CsLaMoO5 (cesium lanthanum molybdenum oxide) (space group No. 129), external pressure of 3 GPa; PBEsol (remark: doubtful); directionally averaged hole effective mass (harmonic mean): 2.721 mₑ
LiNbO3 (lithium niobium oxide) (space group No. 12); r²SCAN+rVV10 (remark: doubtful); directionally averaged hole effective mass (harmonic mean): 1.468 mₑ
Nb2O5 (niobium oxide) (space group No. 55), +0.5% axial strain in the [010] direction; PBEsol; directionally averaged hole effective mass (harmonic mean): 4.528 mₑ; energy difference ΔE with respect to the unstrained lattice: 0.047 meV/atom; uniaxial stress (tension positive): 0.135 GPa
AlB3N4 (space group No. 44), external pressure of 3 GPa; rev-vdW-DF2 (remark: doubtful); directionally averaged hole effective mass (harmonic mean): 1.086 mₑ